Computed values

- PdNb [P4/mmm, #123]: DFT (PBEsol) density of states within about 0.2 eV of the Fermi level 0.808 states/eV per atom, mean Fermi velocity 5.042 10⁵ m/s
- AlCo₂Si₂ (101̄0) surface [P3̄m1, #164], t_film = 10.1 Å: v2-sregTM density of states within about 0.2 eV of the Fermi level 0.510 states/eV per atom
- W₂La₃N₆ (101) surface [I4/mmm, #139], t_film = 7.8 Å: r2SCAN meta-GGA density of states within about 0.2 eV of the Fermi level 0.254 states/eV per atom
- Rh₅HfY₄ (110) surface [P4/mmm, #123], t_film = 9.4 Å: HSE06 hybrid DFT density of states within about 0.2 eV of the Fermi level 0.549 states/eV per atom
- Al₅Pd₂Zr [I4/mmm, #139]: optB88-vdW density of states within about 0.2 eV of the Fermi level 0.198 states/eV per atom
- Al₄Ti₂Hf (101) surface [I4/mmm, #139], t_film = 4.1 Å: DFT (PBEsol) density of states within about 0.2 eV of the Fermi level 1.463 states/eV per atom
- LaMoO4 [C2/c], (010) surface, 11.4 Å film: DFT (PBEsol) density of states within about 0.2 eV of the Fermi level 0.305 states/eV per atom, spin polarisation near the Fermi level 80.41 %, largest spin moment on one atom 0.838 μB
- MoZrSi (010) surface [Pnma, #62], t_film = 7.0 Å: HSE06 hybrid DFT density of states within about 0.2 eV of the Fermi level 0.429 states/eV per atom
- Zr₄HfC₅ (110) surface [I4/mmm, #139], t_film = 4.7 Å: DFT (PBEsol) density of states within about 0.2 eV of the Fermi level 0.135 states/eV per atom
- ZnRh₂B (110) surface [Cmcm, #63], t_film = 13.9 Å: HSE06 hybrid DFT density of states within about 0.2 eV of the Fermi level 0.255 states/eV per atom
- BiRhSr (010) surface [P2₁/m, #11], t_film = 9.0 Å: r2SCAN meta-GGA density of states within about 0.2 eV of the Fermi level 0.640 states/eV per atom
- GaNiPt₄ (010) surface [Cmmm, #65], t_film = 11.1 Å: BLYP density of states within about 0.2 eV of the Fermi level 0.911 states/eV per atom, spin polarisation near the Fermi level -32.95 %, largest spin moment on one atom 0.693 μB
- IrLaGe, (001) thin film, thickness ≈ 10 Å, indices referred to the ordered cell: DFT (PBEsol) density of states within about 0.2 eV of the Fermi level 0.601 states/eV per atom
- Ga₄NiRh₂La (101̄0) surface [R3̄m, #166], t_film = 6.0 Å: DFT (PBEsol) density of states within about 0.2 eV of the Fermi level 0.729 states/eV per atom
- Zn₃Au₂Sc₂ [C2/m, #12]: DFT (PBEsol) density of states within about 0.2 eV of the Fermi level 0.522 states/eV per atom, shear modulus (Hill average) 43.82 GPa, Young's modulus (Hill average) 116.0 GPa, Poisson's ratio (Hill average) 0.324, longitudinal speed of sound in a polycrystal 4.235 km/s, transverse speed of sound in a polycrystal 2.160 km/s
- Sb₃Te₂ (112̄0) surface [R3̄m, #166], t_film = 10.5 Å: DFT-LDA density of states within about 0.2 eV of the Fermi level 0.447 states/eV per atom
- ZnBaGe, (112̄0) thin film, thickness: approx. 9 Å: DFT (PBEsol) density of states within about 0.2 eV of the Fermi level 0.184 states/eV per atom
- CaPdIn2, (001) film, about 8 Å thick: r2SCAN-L density of states within about 0.2 eV of the Fermi level 0.713 states/eV per atom
- WRuNi2 [I-4m2], (100) surface, 3.7 Å film: r2SCAN+rVV10 density of states within about 0.2 eV of the Fermi level 1.228 states/eV per atom
- Mo₄WTa (100) surface [Cmmm, #65], t_film = 8.9 Å: DFT (PBEsol) density of states within about 0.2 eV of the Fermi level 0.766 states/eV per atom
- MgAg3ZnGa [P21/m], (100) surface, 22.2 Å film: r2SCAN+SOC density of states within about 0.2 eV of the Fermi level 0.287 states/eV per atom
- Cu₂AgCa₂ (010) surface [C2/c, #15], t_film = 5.6 Å: r2SCAN+D3(BJ) (remark: doubtful) density of states within about 0.2 eV of the Fermi level 0.443 states/eV per atom
- Rh₄MnHf₅ (110) surface [P4/mmm, #123], t_film = 9.0 Å: r2SCAN+rVV10 (remark: doubtful) density of states within about 0.2 eV of the Fermi level 0.528 states/eV per atom
- In₂AgNi (010) surface [Imm2, #44], t_film = 6.5 Å: r2SCAN meta-GGA (remark: doubtful: the cell's symmetry or starting geometry may have kept it from a lower structure) density of states within about 0.2 eV of the Fermi level 0.421 states/eV per atom
- GaY₆Sb₂ (101̄0) surface [P6̄2m, #189], t_film = 14.1 Å: r2SCAN meta-GGA density of states within about 0.2 eV of the Fermi level 1.014 states/eV per atom
- Cu₂Ni₃Co [P3m1, #156]: HISS density of states within about 0.2 eV of the Fermi level 0.190 states/eV per atom, spin polarisation near the Fermi level 3.10 %
- Mn2Hg5 [P4/mbm], (100) surface, 4.9 Å film: HSEsol density of states within about 0.2 eV of the Fermi level 0.397 states/eV per atom, largest spin moment on one atom 4.477 μB
- AlGa₂MgCa (100) surface [I4̄m2, #119], t_film = 4.2 Å: MS0 density of states within about 0.2 eV of the Fermi level 0.429 states/eV per atom
- LaCaSe₂ (001) surface [I4₁/amd, #141], t_film = 14.8 Å: HISS (remark: doubtful: the k-mesh, or the interpolation on it, may be too coarse) density of states within about 0.2 eV of the Fermi level 0.255 states/eV per atom
- GaZnAg (110) surface [I4mm, #107], t_film = 12.2 Å: TASK density of states within about 0.2 eV of the Fermi level 0.259 states/eV per atom
- ZrIrP [Pnma], (100) surface, 6.5 Å film: GAM density of states within about 0.2 eV of the Fermi level 0.510 states/eV per atom
- InSc₂S [R3̄m, #166]: HISS density of states within about 0.2 eV of the Fermi level 0.377 states/eV per atom, mean Fermi velocity 5.563 10⁵ m/s